DFT results

When the La_Hf–Nb_Hf pair in baddeleyite-type hafnium dioxide (most stable geometry for each charge state) is calculated with HSE06 (remark: the supercell may bias an open shell's anisotropy; it may have changed its form; not checked against measurements), the E_form(ε_biax = -2%) − E_form(ε_biax = 0), (001) plane, q = -1, EF = EV is 511 meV.